Calculated properties

Crystal, Space group, System, Theory, Remark, Result
amorphous indium gallium zinc oxide with an atomic ratio of In:Ga:Zn = 2:1:3, -, "O atom (bonded to 2 In and 2 Zn; 3.08 Å from the defect) at interstitial H (charge -1; as H on metal; nearest metals In at 1.9 Å, In at 2.0 Å, In at 3.0 Å, Zn at 3.5 Å and Zn at 3.6 Å)", r2SCAN meta-GGA, such values missed their lab check; a learned potential made the glass; usually not the lowest form at this charge; includes a lasting rearrangement of the glass, C_Q (e²qQ/h) of ¹⁷O 2.85 MHz; electric field gradient asymmetry parameter 0.34
wurtzite GaN, No. 186, "complex of a vacant gallium site and cadmium substituting for gallium, net magnetization 0 μB (q = 0), 1 μB (q = -1), metastable geometry for q = -1", r²SCAN + one-dimensional multiphonon theory with HSE06 coupling, "the same atoms are lower as another defect; a lower electronic state was found; depends on where the coupling is taken; such values missed their lab check badly, and real capture can be far faster", "direct NMP electron capture cross section, 300 K, charge state 0 5e-16 cm²"